We ran DD-PBE0 on HSE06 geometries on Sn on Hf's site next to W on Hf's site in monoclinic HfO2 (P21/c) (charge +1, spin 1/2, about C1 symmetry, nucleus: Hf with 7 O at 2.04 to 2.29 Å, 3.42 Å from the atom with the most spin) and found that its net spin on the atom (in its Voronoi cell) is 0.005 electrons.
We ran binary-encounter-Bethe (BEB) theory on G0W0 levels//ωB97X-D3(BJ) on gaseous Sn(OMe)4 (name: tetramethoxotin) (remark: not checked against measurements) and found that its electron-impact ionization rate coefficient (Maxwellian electrons, kT = 2 eV) is 3.7e-16 m³/s, its electron-impact ionization rate coefficient (Maxwellian electrons, kT = 3 eV) is 3.4e-15 m³/s, its electron-impact ionization rate coefficient (Maxwellian electrons, kT = 5 eV) is 2.5e-14 m³/s and its electron-impact ionization rate coefficient (Maxwellian electrons, kT = 10 eV) is 1.4e-13 m³/s.
When an unsaturated bond on a Si atom bonded to three O atoms, close to the interface of SiO₂ on Si₀.₅Ge₀.₅(001) strained to match Si (3.6 Å into the amorphous SiO2 from interface 2, total charge 0, reaction: Si-Cl + H2O → Si-OH + HCl) is calculated with r2SCAN (remark: one path at one site in one model; the reactants have a lower arrangement; not checked against measurements), the forward barrier is 1.14 eV and the reaction energy (final less initial state) is -0.20 eV.
When SiCl3 adsorbed on Si-terminated TaSi2(10-12) precovered with 7.9 Si per nm² (1.53 nm² cell) is calculated with r2SCAN+rVV10//rev-vdW-DF2 (remark: the same calculation in rev-vdW-DF2 missed its lab check on clean surfaces), the formation energy (against HCl(g), SiH4(g) and H2(g)) is -3.13 eV and the change in adsorption energy from the clean surface (positive if weaker) is 0.23 eV.
When the reaction HCl(g) → HCl(surface, split or whole) on (0001) surface of GaN, three quarters of its topmost gallium atoms capped by OH and the remainder by H₂O, following adsorption of 1.9 HCl per square nanometer (periodic surface cell, 1.05 nm² in area) is calculated with rev-vdW-DF2//r2SCAN+rVV10 (remark: not checked against measurements; a rebuilt layer, which a real surface needn't reach; the polar slab has an unscreened field; the starting surface has a lower form), the mean reaction energy (from zero up to this coverage) is -1.67 eV and the mean reaction energy (from 1.0 per nm² up to this coverage) is -1.82 eV.
When the reaction 1/2 [Cu(Me-amd)]2(g) + 1/2 B2H6(g) → Cu(s) + BH2N(C(CH3)(NCH3))(CH3)(g) + 1/2 H2(g) (Me-amd: N,N'-dimethylacetamidinate) is calculated with optB88-vdW//rev-vdW-DF2 (remark: this method missed its lab check, putting depositions too far uphill), the electronic reaction energy is -1.06 eV, the reaction free energy with each gas at 1 bar (200 °C) is -1.50 eV, the reaction free energy with each gas at 1 bar (300 °C) is -1.58 eV and the reaction free energy with each gas at 1 bar (400 °C) is -1.66 eV.
When the bound B–vacancy pair, with the vacancy on the N site, in Nb₄N₃ (I4/mmm) (most stable of the inequivalent N sites, B next to 6 Nb, N vacancy formation counted, references α-rhombohedral B and pure N) is calculated with r2SCAN+rVV10 on rescaled r2SCAN geometries (remark: not checked against measurements; a site further from the vacancy may bind it more), the solution energy (without zero-point energy) is 1.90 eV.
When a shorted capacitor of polar (Pca21) Hf0.5Zr0.5O2 (001) between N-ended NbN(111) electrodes (8 cation planes thick, ordered alloy, rock-salt NbN strained to fit the film, abrupt single-domain model, polarization counted from cubic fluorite) is calculated with PBEsol on r2SCAN+rVV10 geometries (remark: the same calculation in HSE06 missed its lab check; an electrode reconstructed), the hole barrier (interface that the polarization points toward) is 0.75 eV.
When Ni on Zr's site in monoclinic ZrO2 (P21/c) (charge -2, spin 1, about C1 symmetry, nucleus: Ni with 5 O at 1.98 to 2.27 Å, part of the defect and with the most spin) is calculated with PBEsol on HSE06 geometries (remark: not checked against measurements; the sign means little, as η is near 1), the quadrupole coupling eQVzz/h of ⁶¹Ni is 9.82 MHz.
We ran r2SCAN on Mo-for-Si substitution at the (113) twin interface in TiSi₂ with the C54 structure (substituting on the most open Si site, one solute atom per 0.72 nm², with a the shortest axis and c the longest) (remark: not checked against measurements) and found that its segregation energy from a substitutional site in bulk TiSi2 (negative if bound) is -1.92 eV.
We ran r2SCAN on the hydrogen–titanium complex (Hᵢ–Ti_Si) in beta-silicon nitride (spin state with total moment 1 μB for defect charge 0 and 0 μB for defect charge -1, metastable form of the defect at charge 0) (remark: a lower electronic state was found; such values missed their lab check) and found that its relaxation energy (charge -1, from the geometry of charge 0) is 4.01 eV.
When an antiparallel bilayer of H-WTe2 on PtS2 in AbC BaB stacking (atomic planes listed from the bottom, A/B/C for anions, layers strained to share one in-plane unit cell) is calculated with LDA (remark: not checked against measurements), the energy relative to AbC AcA stacking is 36.19 meV per unit cell, the interlayer spacing between the facing atomic planes is 3.049 Å, the electrostatic potential step (vacuum above minus below) is 292.4 mV, the interlayer shear mode of rigid layers is 16.5 cm-1 and the interlayer breathing mode of rigid layers is 27.0 cm-1.
We ran rev-vdW-DF2 on the elementary step Al(CH₃)F* + * → Al(CH₃)* + F* on Pt(111) (remark: this method puts whole depositions too far uphill; a bond is so stretched that an adsorbate may be little more than its pieces) and found that its reaction energy (each species adsorbed separately) is 1.89 eV.
When H elimination from adsorbed Ru(dmpd)2, Ru(dmpd)2* → Ru(CH₃C(CH₂)CHC(CH₂)CH₂)(dmpd)* + H*, on Ru(10-15) at a NH precoverage of 5.9 nm⁻² (1.69 nm² cell, dmpd: 2,4-dimethylpentadienyl) is calculated with harmonic transition-state theory on RPBE//rev-vdW-DF2 (remark: the layer rearranges into a higher form than its reference, and a lower one may exist; the search may have missed a lower arrangement of the layer; may be too fast, as any rise to the separated fragments isn't counted; the reactant is unbound in this method, so this means little), the log10 of the forward rate constant in s⁻¹ (200 °C) is 7.1, the log10 of the forward rate constant in s⁻¹ (300 °C) is 8.2 and the log10 of the forward rate constant in s⁻¹ (400 °C) is 8.9.
We ran rev-vdW-DF2 on the net reaction W(CO)₆(gas) + 6 O₃(gas) → W(solid) + 6 CO₂(gas) + 6 O₂(gas) (remark: this method missed its lab check, putting depositions too far uphill) and found that its electronic reaction energy is -22.07 eV, its reaction free energy with each gas at 1 bar (200 °C) is -24.87 eV, its reaction free energy with each gas at 1 bar (300 °C) is -25.48 eV and its reaction free energy with each gas at 1 bar (400 °C) is -26.08 eV.
When the protonolysis channel of the gas-phase AlF₃ + CH₃C(O)OH reaction leading to Al(CH₃C(O)O)F₂ + HF is calculated with PW6B95-D3(BJ)//ωB97X-D3(BJ) (remark: the same calculation in ωB97M-V missed its lab check on activation energies; the saddle lies below the separated products), the activation enthalpy at 298 K (from separated reactants, singlet path) is -58.2 kJ/mol.
We ran optB86b-vdW on r2SCAN geometries on Ti migration by the vacancy mechanism in Ta2AlC (P63/mmc) (starting from Ti on Al's site and a vacancy of Al, whose lowest pair has Ti moved to Ta's site) (remark: not checked against measurements; the host rearranges differently round the pair and the lone vacancy) and found that its solute-vacancy binding energy (positive if they attract) is 0.16 eV.
When EtSH adsorbed on TiN(111), with a full layer of F in the places of the next N (coverage 1.08 per nm², intact) is calculated with vdW-DF2 (remark: not checked against measurements; an idealized termination), the adsorption energy (negative if bound) is -0.30 eV.
When the elementary step BHCl* + * → BCl* + H* on Rh(100) is calculated with r2SCAN+rVV10//rev-vdW-DF2 (remark: the same calculation in rev-vdW-DF2 missed its lab check; the saddle is mainly another motion than the bond's breaking), the activation barrier from the adsorbed reactant is 0.16 eV.
We ran rev-vdW-DF2 on atomic S on the Ni/Si-terminated NiSi(010) surface (axes b < a < c, 1.7 S atoms/nm², most stable site) and found that its vibrational frequency of S in the fixed host (lowest of three modes) is 165 cm⁻¹, its vibrational frequency of S in the fixed host (middle of three modes) is 246 cm⁻¹ and its vibrational frequency of S in the fixed host (highest of three modes) is 291 cm⁻¹.
When an O atom (bonded to 2 In and 1 Ga; 2.97 Å from the defect) at an O vacancy (charge 0; the missing O was bonded to 1 In and 2 Ga; nearest metals Ga at 1.5 Å, Ga at 1.8 Å, In at 2.9 Å, In at 2.9 Å and Zn at 3.2 Å) in amorphous multicomponent oxide with In, Ga and Zn cations in a mole ratio of 1:2:1 is calculated with HSE06 on r2SCAN geometries (remark: such values missed their lab check; a learned potential made the glass), the quadrupole coupling C_Q of ¹⁷O is 4.56 MHz.
We ran HSE06 on the strontium–strontium complex (Sr_Hf–Sr_Hf) in HfZrO₄ (HZO) (Pc) (polar orthorhombic phase, Hf and Zr in alternate (001) planes, charge -1, spin 1/2, about C1 symmetry, nucleus: O with 1 O at 2.06 Å, 2 Hf at 2.16 to 2.28 Å and 2 Zr at 2.16 to 2.38 Å, 2.06 Å from the atom with the most spin) (remark: this charge is never the stable one) and found that its net p spin on the atom (in its PAW sphere) is 0.317 electrons.
When the hafnium–germanium complex (Hf_Al–Ge_Al) in α-alumina (ground-state structure at each charge state q) is calculated with HSE06 (remark: the supercell may bias an open shell's anisotropy; not checked against measurements), the transition level above the valence band top at a hydrostatic volume change of -1.5% (-1/-2) is 7.002 eV, the transition level above the valence band top at a hydrostatic volume change of +1.5% (-1/-2) is 6.738 eV, the transition level above the valence band top at +2% biaxial strain in the (001) plane (-1/-2) is 6.348 eV, the transition level above the valence band top at -1% strain under uniaxial stress along [100] (-1/-2) is 6.928 eV and the transition level above the valence band top at +1% strain under uniaxial stress along [100] (-1/-2) is 6.780 eV.
When a Ti atom (bonded to 3 O at 2.04 to 2.20 Å and 3 N at 2.07 to 2.14 Å; bonded to the added O; in the electrode's outer plane that the polarization points away from) at interstitial O (1.5 Å into the orthorhombic Hf0.5Zr0.5O2 from the electrode's outer plane that the polarization points away from) in a stack of orthorhombic Hf0.5Zr0.5O2 between TiN(111) electrodes with 5.6 more O per nm² is calculated with LAK ΔSCF on r2SCAN geometries (remark: atoms' shifts narrowly missed their lab check; one small model of the interface; the oxide has a head-to-head domain wall; includes a wider rearrangement of the stack; atoms move off their sites), the core-level Ti 2p binding-energy shift (relative to the same atom without the defect) is 0.08 eV.